Computed values

Within r2SCAN+rVV10, monoclinic (P21/c) HfO2 with Sr on 3.12% of the cation sites and Mo on 3.12% of the cation sites (stress-free, one quasi-random Hf30SrMoO64 cell) is found to have an effective number of nearest neighbors of Sr of 6.7, a mean bond distance of Sr to its bonded neighbours of 2.363 angstrom, an effective number of nearest neighbors of Hf of 6.7, a mean bond distance of Hf to its bonded neighbours of 2.126 angstrom, an effective number of nearest neighbors of Mo of 6.0 and a mean bond distance of Mo to its bonded neighbours of 1.963 angstrom.